Calculated properties

hexagonal La3CoGaS7 (space group P63, hexagonal), neutral S vacancy (site 3 of 3), 24-atom simulation cell | r²SCAN+rVV10 | cell spin magnetic moment 6 μB | highest spin magnetic moment among all atomic sites 2.497 μB
8H-SiC, In at the Si position (site 3 of 4), 12.5% In-doped | DFT (LDA) (remark: doubtful) | cell spin magnetic moment 0.210 μB | highest spin magnetic moment among all atomic sites 0.146 μB